First-principles data

| compound | space group | system | method | remark | binding energy of interstitial S to the vacancy (positive if they attract, without zero-point energy) [eV] | binding energy of interstitial S to the vacancy (positive if they attract, with zero-point energy from r2SCAN) [eV] |
|---|---|---|---|---|---|---|
| platinum | Fm-3m, no. 225 | bound vacancy–sulfur pair, S at a site neighboring 8 Pt | RPBE on rescaled r2SCAN geometries | not checked against measurements; run without spin, though r2SCAN would give the crystal moments; the small cell strains the interstitial, raising its energy | 1.80 | 1.84 |
| platinum dialuminide | Fm-3m, no. 225 | sulfur trapped by the aluminum vacancy, S coordinated by 4 Pt and 6 Al | r2SCAN+rVV10 on rescaled r2SCAN geometries | not checked against measurements; the lowest interstitial has a host atom off its site, which may take a high barrier to reach; in the undisturbed crystal it would dissolve less, bind to vacancies much more strongly and perhaps move faster | 0.73 | 0.72 |